formula, case, functional, remark, result
Mo(110) with one threefold-site O atom per two top-layer Mo atoms (2×1 periodicity), "C atom (bonded to H, O and 2 C) of intact adsorbed AlMe2(OiPr), adsorbed at an areal density of 0.89/nm²", PBEsol ΔSCF on r2SCAN+rVV10 geometries, "not checked against measurements; at best metastable, as a reacted form is lower", "core-level C 1s binding-energy shift (relative to C bonded to H, O and 2 C in gaseous AlMe2(OiPr), after adding the adsorbate-free surface's work function) -0.69 eV"
pristine Ru(0001), "C atom (bonded to O and 2 C, and to Ru of the surface; C-O 1.42 Å, C-C 1.44 to 1.50 Å, C-surface Ru 2.11 Å) of intact adsorbed hexafluoroacetylacetone (enol), adsorbed at an areal density of 0.99/nm²", r2SCAN ΔSCF on r2SCAN+rVV10 geometries, not checked against measurements, "core-level C 1s binding-energy shift (relative to C bonded to O and 2 C in gaseous Hhfac, 1.31, 1.36 and 1.52 Å from its heavy neighbours, after adding the adsorbate-free surface's work function) -3.43 eV; initial-state part of the C 1s shift (relative to C bonded to O and 2 C in gaseous Hhfac, 1.31, 1.36 and 1.52 Å from its heavy neighbours, after adding the adsorbate-free surface's work function) -0.50 eV; final-state (screening) part of the C 1s shift (relative to C bonded to O and 2 C in gaseous Hhfac, 1.31, 1.36 and 1.52 Å from its heavy neighbours, after adding the adsorbate-free surface's work function) -2.93 eV"
α-cristobalite SiO2(101) with 4.9 single silanols per nm², "C atom (in C7H9O2Si; bonded to 3 H and O) of the adsorbed product of the step O-SiPh(OMe)2* + H2O → O-SiPh(OH)(OMe)* + MeOH (earlier: SiPh(OMe)3 binds at O-H and loses OMe as MeOH), coverage 0.61 per nm²", r2SCAN ΔSCF on r2SCAN+rVV10 geometries, not checked against measurements; the product may have lower forms, core-level C 1s binding-energy shift (relative to C bonded to 3 H and O in gaseous SiPh(OMe)3) -0.18 eV; initial-state part of the C 1s shift (relative to C bonded to 3 H and O in gaseous SiPh(OMe)3) 0.48 eV; final-state (screening) part of the C 1s shift (relative to C bonded to 3 H and O in gaseous SiPh(OMe)3) -0.66 eV
clean α-Al2O3(0001), "C atom (in C2H5; bonded to 2 H and C, and to Al of the surface) of reacted GaEt3 (split into C4H10Ga (on Al and O) and C2H5 (on Al)), adsorbed at an areal density of 0.73/nm²", PBEsol ΔSCF on r2SCAN+rVV10 geometries, not checked against measurements; other products may be lower, "core-level C 1s binding-energy shift (relative to C bonded to 2 H, C and Ga in gaseous GaEt3) -1.39 eV"
hydroxylated m-HfO2(-111) with terminal and bridging OH coverages of 2.3 and 2.3 nm⁻², "C atom (in C3H9HfNO; bonded to 3 H and N) of the adsorbed product of the step (O)2Hf(NEtMe)2* + H2O → (O)2Hf(NEtMe)(OH)* + HNEtMe (earlier: Hf(NEtMe)4 binds at O-H and loses NEtMe as HNEtMe, then the grafted group loses NEtMe as HNEtMe to another O-H), adsorbed at an areal density of 0.76/nm²", r2SCAN ΔSCF on r2SCAN+rVV10 geometries, not checked against measurements; the product may have lower forms, C 1s BE shift with respect to C attached to 3 H and one N in gas-phase tetrakis(ethylmethylamino)hafnium -0.13 eV; carbon 1s chemical shift (initial-state part only) vs. C bonded to 3 H and N in gas-phase tetrakis(ethylmethylamino)hafnium 0.41 eV; C 1s final-state shift vs. C bonded to 3 H and N in TEMAHf vapor -0.54 eV